With r2SCAN+rVV10, we obtain for Sr8NiZn2 in C2/m a magnetization M of 0.02 Bohr magnetons per atom. With r2SCAN, we obtain for Pt8CoMo2 in C2/m a magnetization M of 0.20 Bohr magnetons per atom. With r2SCAN, we obtain for Pd4FeV in Pmmm a magnetization M of 0.36 Bohr magnetons per atom. With r2SCAN, we obtain for YbRa2SbO6 in Fm-3m a magnetization M of 0.00 Bohr magnetons per atom. Calculations on MoVTi2 in F-43m with r2SCAN yield a magnetization M of 0.71 Bohr magnetons per atom. With r2SCAN, we obtain for AlAu6Mn in I4/mmm a magnetization M of 0.52 Bohr magnetons per atom. Calculations on OsRaF6 in R-3m with r2SCAN yield a magnetization M of 0.25 Bohr magnetons per atom. With r2SCAN, we obtain for Ru2AgBaO8 in C2/m a magnetization M of 0.25 Bohr magnetons per atom. With r2SCAN, we obtain for Co8NbHf3 in R3m a magnetization M of 0.77 Bohr magnetons per atom. With r2SCAN, we obtain for NaPuH2F6 in P21/c a magnetization M of 0.00 Bohr magnetons per atom. With r2SCAN+U, we obtain for MnK2O4 in Pnma a magnetization M of 0.14 Bohr magnetons per atom. With r2SCAN+rVV10, we obtain for Gd2AlSiI2 in P3m1 a magnetization M of 0.00 Bohr magnetons per atom. With r2SCAN, we obtain for Sn4ZnV in P4/mcc a magnetization M of 0.00 Bohr magnetons per atom. With r2SCAN+U, we obtain for Nb2NiTe2O10 in P-1 a magnetization M of 0.00 Bohr magnetons per atom. Calculations on Na3Ba2UO6 in C2/m with r2SCAN+U yield a magnetization M of 0.08 Bohr magnetons per atom. Calculations on Pu2Rb2F7 in Cmmm with r2SCAN+U yield a magnetization M of 1.00 Bohr magnetons per atom.